Calculated properties

Q: What does hybrid DFT (HSE06) give for the N_O–N_O pair in InGaZnO₄ (P2/m) (Ga and Zn ordered in rows, charge +1, spin 1/2, on the O site with 2 Ga and 2 Zn at a mean 1.99 Å and the O site with 2 Ga and 2 Zn at a mean 1.99 Å, about C2h symmetry, nucleus: O with 2 Ga at 1.88 to 2.16 Å and 2 Zn at 1.97 to 1.99 Å, 3.32 Å from the atom with the most spin, mean of 4 alike) (remark: the sign means little, as η is near 1)?
A: The ¹⁷O C_Q is 2.56 MHz and the EFG asymmetry parameter η is 0.93.

Q: What does DFT (r2SCAN) give for an O atom (bonded to 1 In and 2 Ga; 3.75 Å from the defect) at interstitial H (charge +1; as a hydroxyl; nearest metals Zn at 2.4 Å, Zn at 2.4 Å, Zn at 2.6 Å, Ga at 2.8 Å and Zn at 2.8 Å) in amorphous In-Ga-Zn oxide (In:Ga:Zn = 1:3:6) (remark: such values missed their lab check; a learned potential made the glass; includes a lasting rearrangement of the glass)?
A: The oxygen-17 quadrupolar coupling C_Q is 5.03 MHz and the EFG asymmetry parameter η is 0.51.

Q: What does r2SCAN+rVV10 give for the band of the bend of SiH bonded to Ge and two Si (2 modes per cell) at the reacting site after the step GeH4(g) → GeH3* + H* (at the two atoms of one dimer (bare Si and bare Ge)) on (2×1) Si(001) with H termination everywhere else (A_cell = 2.4 nm²) (remark: not checked against measurements; the product may have lower forms)?
A: The absolute IR intensity A per cell (E-field perpendicular to the surface) is 0.6 km/mol.

Q: What does binary-encounter-Bethe (BEB) theory on G0W0 levels//ωB97X-D3(BJ) give for gaseous GeCl (name: chlorogermylidyne radical) (remark: not checked against measurements)?
A: The 50 eV total electron ionisation (EI) cross-section is 7.70 Å², the 70 eV total electron ionisation (EI) cross-section is 7.62 Å², the 100 eV total electron ionisation (EI) cross-section is 6.99 Å², the 200 eV total electron ionisation (EI) cross-section is 5.11 Å², the 500 eV total electron ionisation (EI) cross-section is 2.81 Å² and the 1000 eV total electron ionisation (EI) cross-section is 1.66 Å².

Q: What does G0W0@r2SCAN + r2SCAN relaxation energies give for a Tiᵢ center in Si₂CN₄ (Aea2) (remark: a lower state may be missing; less sure for a partly filled d or f shell; the host's gap may be too narrow; not converged with the cell's size; not checked against measurements)?
A: The (+1/0) level relative to the valence band maximum is 3.32 eV, the acceptor ionization energy (0/-1) is 4.41 eV and the (-1/-2) level relative to the valence band maximum is 4.86 eV.

Q: What does DFT (r2SCAN) give for SiO₂ (P4₁2₁2) (α-cristobalite structure, tension along [110] under uniaxial stress) (remark: the structure may change to another form before the highest stress; past the first instability in r2SCAN)?
A: The strain energy at 52.5% tensile strain is 1246.6 meV/atom and the strain energy at 53.8% tensile strain is 1312.4 meV/atom.

Task: estimate the r2SCAN+rVV10 result for SiH3(NMe2) adsorbed on bare zinc-blende ZnS(110) (not dissociated, surface concentration 0.82E14 cm-2).
Answer: Bader net charge on the adsorbed molecule or its fragments 0.09 e and ΔE_vac on adsorption -0.86 eV

Task: estimate the PBEsol ΔSCF on r2SCAN+rVV10 geometries result for a C atom (bonded to 2 H, N and C; C-N 1.47 Å, C-C 1.52 Å; one of 3 alike) of intact adsorbed Zr(NEtMe)4 on clean Ir(111) (coverage 0.63 × 10¹⁴ cm⁻²) (remark: not checked against measurements).
Answer: core-level C 1s binding-energy shift (relative to C bonded to 2 H, N and C in gaseous Zr(NEtMe)4, after adding the adsorbate-free surface's work function) -0.50 eV

Task: estimate the harmonic transition-state theory on r2SCAN+rVV10//rev-vdW-DF2 result for the reaction Ni(dmap)2* → Ni(dmap)* + dmap* on Al/Ni-terminated NiAl(110) precovered with 11.0 H per nm² (1.64 nm² cell, dmap: 1-dimethylamino-2-propoxide) (remark: the same calculation in rev-vdW-DF2 missed its lab check on clean surfaces' barriers; the barrier may be far too high, as the path may not begin at the reactant's lowest pose; the saddle has no imaginary mode on a rigid slab; the surface itself rearranges; a lower path may have been missed; any barrier to entering the layer is left out; DFT didn't follow the whole path; may be too fast, as any rise to the separated fragments isn't counted).
Answer: log10 of the probability of reaction per impinging gas molecule at 300 °C, provided the layer does not block it 0.0

Q: What does hybrid DFT (HSE06) give for an added W atom (bonded to 6 O at 1.77 to 2.08 Å; 6.5 Å into the amorphous In3GaZn2O8 from the interface) at W on In's site with added H (charge +4; 7.1 Å into the amorphous In3GaZn2O8 from the interface) in a stack of amorphous In₃GaZn₂O₈ with an amorphous Al₂O₃ overlayer (remark: one small model of the interface; includes a wider rearrangement of the stack)?
A: The net charge on W from ground-state IAO population analysis is 2.05 e.

Q: What does r2SCAN on HSE06 geometries give for the Hᵢ–Al_Si pair in zircon-type HfSiO₄ (charge +1, spin 1/2, about C1 symmetry, nucleus: Si with 4 O at 1.62 to 1.63 Å, 3.43 Å from the atom with the most spin) (remark: the isotropic part lacks core polarization)?
A: The isotropic part of the ²⁹Si hyperfine tensor is 3.21 MHz and the anisotropic HF interaction constant b for ²⁹Si (defined by A∥ = a + 2b) is -0.30 MHz.

Q: What does r2SCAN+rVV10 give for a freestanding (101)-oriented tetragonal HfO₂ (P42/nmc) thin film with a thickness of 6 cation layers (indexed on a 3.6 × 3.6 × 5.2 Å cell, with 2 H2O taken up on each face, doped with 1 Ti for Hf per 45 Å² cell, dopants in the middle layers) (remark: not checked against measurements; sensitive to the arrangement of H)?
A: The mean doping-induced bond-vector change in cation layer 1 from the face with the higher pre-doping vacuum level is 0.04 Å, the mean doping-induced bond-vector change in cation layer 2 from the face with the higher pre-doping vacuum level is 0.08 Å, the mean doping-induced bond-vector change in cation layer 3 from the face with the higher pre-doping vacuum level is 0.13 Å, the mean doping-induced bond-vector change in cation layer 4 from the face with the higher pre-doping vacuum level is 0.17 Å, the mean doping-induced bond-vector change in cation layer 5 from the face with the higher pre-doping vacuum level is 0.11 Å and the mean doping-induced bond-vector change in cation layer 6 from the face with the higher pre-doping vacuum level is 0.05 Å.

Q: What does HSE06-D3(BJ)//r2SCAN+rVV10 with a CCSD(T) cluster correction give for the reaction GeCl2(g) + Cl* → GeCl3* (insertion in a surface bond) at a surface Ge atom on (111) face of germanium capped with chlorine atoms (lateral cell area of 1.25 nm²) (remark: not checked against measurements)?
A: The activation barrier from the adsorbed state is 1.19 eV, the E_TS relative to separated reactants is 0.82 eV, the backward reaction barrier is 1.07 eV and the overall reaction barrier, maximum energy rise from any state to a subsequent state is 1.19 eV.

Task: estimate the optB88-vdW on rev-vdW-DF2 geometries result for an ordered monolayer of the thiol C6H5F9S (R-SH → RS* + ½ H2, R = 1H,1H,2H,2H-perfluorohexyl) on bare Co(0001) (3.17 molecules per nm², 1 per cell) (remark: not checked against measurements; noisy by about 0.05 eV).
Answer: bare-substrate work function 5.23 eV

Q: What does transition-state theory with Eckart tunneling on PBE0-D3(BJ)//ωB97X-D3(BJ) give for the formation of Nb(CH₂)(CH₃)₂Cl₂ and OH from Nb(CH₃)₃Cl₂ and a free O atom via gas-phase abstraction (remark: not checked against measurements; the pair may be trapped as a complex)?
A: The log₁₀[k_∞(100 °C)/(cm³ molec⁻¹ s⁻¹)] is -11.4, the log₁₀[k_∞(200 °C)/(cm³ molec⁻¹ s⁻¹)] is -11.3, the log₁₀[k_∞(300 °C)/(cm³ molec⁻¹ s⁻¹)] is -11.2 and the log₁₀[k_∞(400 °C)/(cm³ molec⁻¹ s⁻¹)] is -11.1.

Q: What does HSE06 ΔSCF on r2SCAN+rVV10 geometries give for a C atom (bonded to 2 H, C and S) of intact adsorbed EtSH on a-Ta₂O₅ (4.7 OH/nm²) (coverage 0.79 × 10¹⁴ cm⁻²) (remark: not checked against measurements; one small patch, and a learned potential made the glass; the surface is metastable, as it has a lower form)?
A: The core-level C 1s binding-energy shift relative to C bonded to 2 H, C and S in gaseous EtSH is -1.02 eV.

Task: estimate the TASK on r2SCAN geometries result for the F-43m GaP host with aluminum incorporated at 3.12% of the gallium lattice positions (7.7×10²⁰ cm⁻³) (periodic dopants in the neutral charge state, lattice vectors of the r2SCAN-relaxed undoped host, spin-orbit effects omitted) (remark: not checked against measurements).
Answer: doped-to-undoped conduction band velocity ratio at the filling level for one electron per dopant, corrected for supercell band folding 0.99, fraction of spectral weight remaining in the unfolded conduction band at the one-electron-per-dopant filling level 98 %, aluminum admixture in the conduction band at the level reached if each dopant gave one electron 1.0 % and projected weight of the undoped conduction band on the atom to be replaced, at the level one electron per dopant would reach 1.9 %

Task: estimate the RPBE//rev-vdW-DF2 result for the reaction Rh(C2H4)2(acac)* → Rh(C2H4)2* + acac* on Rh(211) precovered with 11.2 B per nm² (1.78 nm² cell, acac: acetylacetonate) (remark: it binds differently on the clean surface).
Answer: coverage-induced shift of the transition-state energy from its clean-surface value, both relative to the gas phase 0.25 eV

Q: What does hybrid DFT (HSE06) give for the Sc_Ga–Li_Ga pair in hexagonal GaN (total magnetic moment 3 μB for q = +1 and 2 μB for q = 0) (remark: the same atoms are lower as another defect; the spin is unsure)?
A: The (+1/0) level relative to the valence band maximum is 0.05 eV and the donor ionization energy (+1/0) is 3.16 eV.

Q: What does DFT (r2SCAN) give for S on N's site next to a vacancy of B in BN (F-43m) (charge -2, atom: N with 3 B at 1.47 Å, 1.7 Å from the defect)?
A: The ground-state Bader charge of N is -2.19 e and the change in N Bader charge relative to the perfect crystal is 0.00 e.

Q: What does PBE0-D3(BJ)/SMD//B3LYP-D4 with no outer waters give for the aqueous conversion of [Ce(C2H3O2)2(H2O)6]²⁺ (bicapped square antiprismatic, singlet, ligand bound by 4 carboxyl O) to [Ce(C2H3O2)2(H2O)5]²⁺ (capped square antiprismatic, singlet, ligand bound by 4 carboxyl O) (balanced by liquid water; ligand, in any protonation state: acetate) (remark: not checked against measurements)?
A: The standard free energy change ΔG° at 25 °C is -13.1 kJ/mol.

Task: estimate the r2SCAN with HSE06 band edges result for a Crᵢ center in Al₇BN₈ (Cm) (ordered alloy, under the most favorable growth conditions for the defect, Δμ_Cr = 0 eV relative to the elemental phase) (remark: a lower state may be missing; an unsure finite-size correction; not checked against measurements).
Answer: defect formation energy at the valence band maximum (q = +5) -2.78 eV, defect formation energy at the valence band maximum (q = +4) -3.41 eV and defect formation energy at the valence band maximum (q = +3) -3.53 eV

Q: What does HSE06 on r2SCAN geometries give for an O atom (bonded to 2 Ga and 1 Zn; 2.94 Å from the defect) at an O vacancy (charge +2; the missing O was bonded to 1 In and 2 Ga; nearest metals In at 2.2 Å, Ga at 2.4 Å, Ga at 2.8 Å, Ga at 2.9 Å and Zn at 3.0 Å) in a-InGaZnO (In:Ga:Zn = 1:3:2) (remark: such values missed their lab check; a learned potential made the glass)?
A: The oxygen-17 quadrupolar coupling C_Q is 5.65 MHz.

Task: estimate the r2SCAN+rVV10 result for SiHMe3 adsorbed on bare In0.5Ga0.5As(110) (not dissociated, surface concentration 0.69E14 cm-2) (remark: the alloy is an ordered stand-in).
Answer: shortest bond from adsorbate H to surface In 2.14 Å, largest Si-H bond length change upon adsorption 0.043 Å and largest Si-C bond length change upon adsorption -0.010 Å

Task: estimate the hybrid DFT (HSE06) result for Al on Si's site near the interface of SiO2 on the polar faces of Al0.25Ga0.75N (1.9 Å into the amorphous SiO2 from interface 2, the N face, (000-1), of Al0.25Ga0.75N against SiO2, at a site bonded to 1 N + 3 O) (remark: one site in one model; this method missed its lab check; includes rebonding).
Answer: vertical charge transition level above the Al₀.₂₅Ga₀.₇₅N VBM (charge 0 → -1) 2.40 eV, E_relax after vertical transition (0 → -1) 1.10 eV, vertical charge transition level above the Al₀.₂₅Ga₀.₇₅N VBM (charge -1 → 0) 0.24 eV, E_relax after vertical transition (-1 → 0) 1.06 eV and mass-weighted distortion ΔQ (0/-1) 8.0 amu^½ Å

Task: estimate the TASK on r2SCAN geometries result for the F-43m AlAs host with selenium incorporated at 3.12% of the arsenic lattice positions (6.8×10²⁰ cm⁻³) (periodic dopants in the neutral charge state, lattice vectors of the r2SCAN-relaxed undoped host, spin-orbit effects omitted) (remark: the same calculation in HSE06 missed its lab check).
Answer: optical effective mass m*_opt from rigidly filling the undoped host's conduction band with as many electrons 0.388 m_e and unscreened Drude plasma frequency of the pure host with equivalent rigid-band electron doping 1.56 eV

Q: What does binary-encounter-Bethe (BEB) theory on G0W0 levels//ωB97X-D3(BJ) give for gaseous W(vinyl)Cl5 (name: pentachloro(vinyl)tungsten) (remark: not checked against measurements)?
A: The 100 eV total electron ionisation (EI) cross-section is 26.5 Å², the 200 eV total electron ionisation (EI) cross-section is 20.4 Å², the 500 eV total electron ionisation (EI) cross-section is 11.7 Å² and the 1000 eV total electron ionisation (EI) cross-section is 7.04 Å².

Task: estimate the DFT (r2SCAN) result for an additional Br atom in a-MoN (in one cell, at the most stable site, with nearby atoms Mo 2.51, Mo 2.52, Mo 2.60, N 2.64, Mo 2.67, N 2.72 Å away, without zero-point energy) (remark: not checked against measurements; a most stable site has a host atom moved to another place, and a lower one may have been missed; a learned potential made the glass).
Answer: solution energy E_sol at the lowest-energy site (per atom, referenced to Br₂ gas) 0.63 eV

Task: estimate the rev-vdW-DF2 result for the band of the antisymmetric N-C stretch of CH3 bonded to N (mixed with the rock of CH3 bonded to N; one mode per cell) at the reacting site before the step SiMe3* → SiMe2* + Me* (earlier: SiMe3(NMe2) dissociates at its bond to NMe2) on clean Ru(0001) (A_cell = 1.0 nm²) (remark: not checked against measurements).
Answer: absolute IR intensity A per cell (E-field perpendicular to the surface) 0.0 km/mol

Task: estimate the RPBE on r2SCAN geometries result for dissolved Os in Ta₂C (P-3m1) (chemical-potential range limited by precipitation of the pure elements or by vacancies forming spontaneously, without other compounds as competing phases) (remark: not checked against measurements; a lower, disordered structure isn't counted; this route is in doubt).
Answer: activation energy for interstitial diffusion at equilibrium under Ta-rich conditions, referenced to the most stable site 7.63 eV and activation energy for interstitial diffusion at equilibrium under C-rich conditions, referenced to the most stable site 8.62 eV

Q: What does HSE06 on r2SCAN geometries give for an O atom (bonded to 2 Ga and 2 Zn; 2.65 Å from the defect) at interstitial H (charge -1; as H on metal; nearest metals Ga at 1.6 Å, Zn at 1.9 Å, Ga at 3.0 Å, Ga at 3.3 Å and Ga at 3.6 Å) in amorphous Ga-Zn oxide (Ga:Zn = 2:1) (remark: such values missed their lab check; a learned potential made the glass; usually not the lowest form at this charge; includes a lasting rearrangement of the glass; the sign means little, as η is near 1)?
A: The oxygen-17 quadrupolar coupling C_Q is -1.83 MHz.

Task: estimate the r2SCAN+rVV10//rev-vdW-DF2 result for the reaction MoH2Cp2* + H* → MoH2(Cp)* + CpH* on Mo(110) (remark: this method puts whole depositions too far uphill; an adsorbate's ring lies on the surface, and has nearly left its metal).
Answer: ΔE_r (each adsorbed species calculated separately) 0.35 eV